Calculated properties

InBAsP [Pmm2, orthorhombic]
functional: PBE
ΔHf: 0.14 eV per atom

BaPbTi2O6 [Pmm2, orthorhombic]
functional: PBE
remark: doubtful: it includes the strain energy of another functional's geometry
ΔHf: -2.68 eV per atom

In2NP [R3m, rhombohedral]
functional: PET-OMat-S (machine-learned potential)
ΔHf: 0.07 eV per atom

ZrTa2Ge3 [P-3m1, trigonal]
functional: PBEsol
ΔHf: -0.24 eV per atom

monoclinic hafnia [P2_1/c, monoclinic]
functional: PBE
remark: doubtful: it includes the strain energy of another functional's geometry
ΔHf: -3.46 eV per atom
measured: formation enthalpy = -3.845 eV/atom (monoclinic, 298 K)

W4GaSe8 [F-43m, cubic]
functional: PBEsol
ΔHf: -0.46 eV per atom

Hf2Te2P, sheet
functional: PET-OMat-S (machine-learned potential)
ΔHf: -1.06 eV per atom

ordered Hf0.5Zr0.5O2 [P2_1/c, monoclinic]
functional: BLYP
ΔHf: -3.67 eV per atom

NaTl-type LiCd [Fd-3m]
functional: PBEsol
ΔHf: -0.27 eV per atom

CdSnBr4 [P4/nmm, tetragonal]
functional: rVV10
ΔHf: -0.78 eV per atom

Na3TaO8 [I-42m, tetragonal]
functional: r2SCAN
ΔHf: -1.53 eV per atom

Ni4Cu3In7 [P3m1, trigonal]
functional: PBEsol
remark: doubtful
ΔHf: 0.25 eV per atom

Y2Li2MgSn [P-6m2, hexagonal]
functional: PBE
ΔHf: -0.27 eV per atom

Ru3Ni [Immm, orthorhombic]
functional: PBEsol
ΔHf: 0.34 eV per atom

BaPbZr2O6 [Amm2, orthorhombic]
functional: LDA
remark: doubtful: it includes the strain energy of another functional's geometry
ΔHf: -3.26 eV per atom

BaAl2HfO6 [R32]
functional: LDA
ΔHf: -3.35 eV per atom

ZrCo6Ge3Si3 [P-6m2, hexagonal]
functional: PBEsol
ΔHf: -0.57 eV per atom

LuCoMnO4 [R3m, rhombohedral]
functional: PBE
ΔHf: -2.11 eV per atom

Zn3HgSTe3 [Pmm2]
functional: PBEsol
ΔHf: -0.38 eV per atom

AuIn3 [Immm, orthorhombic]
functional: r²SCAN+rVV10
remark: doubtful: it includes the strain energy of another functional's geometry
ΔHf: -0.08 eV per atom

CSiO4 [F-43m, cubic]
functional: PW91
ΔHf: -1.64 eV per atom

NdMo6S8 [R-3, rhombohedral]
functional: PET-OMat-S (machine-learned potential)
ΔHf: -0.94 eV per atom

4H-GeC [P63mc], started as P63mc
functional: PET-MAD-S 1.6 (machine-learned potential)
ΔHf: 0.35 eV per atom

ordered Al0.75Ga0.25As [P3m1, trigonal]
functional: PBEsol
ΔHf: -0.40 eV per atom